DFT results

At the r²SCAN level, a Sn-on-Cd substitution (Sn_{Cd}) in zinc-blende CdS (remark: this charge state isn't settled) shows a nearest-neighbour distance dNN of Sn (neighbour: S), charge +2 of 2.42 angstrom, a displacement of Sn from the lattice site in charge state +2 of 0.00 angstrom, a nearest-neighbour distance dNN of Sn (neighbour: S), charge +1 of 2.57 angstrom and a displacement of Sn from the lattice site in charge state +1 of 0.05 angstrom.
At the r²SCAN on r²SCAN+rVV10 geometries level, a substrate-free Hf0.5Zr0.5O2 film with a thickness of 5 cation layers, cut parallel to the (111) plane of the polar Pca21 crystal (P ∥ c, alt. Hf/Zr planes, O swapped for 2 F on both sides, 1× per side per 45 Å²) (remark: not checked against measurements; includes the effect of the field from its faces' net charge) shows a slab excess energy over the bulk crystal and isolated HF and H2O at 0 K, divided by the combined area of both faces of 0.557 J/m^2, an energy with respect to the bulk monoclinic (P21/c) phase and isolated HF and H2O molecules at 0 K of 212.3 meV per cation and a total-energy change per oxygen atom of the bare film replaced by 2 F, with uptake of HF and release of H2O (exothermic if negative) of -2.427 eV.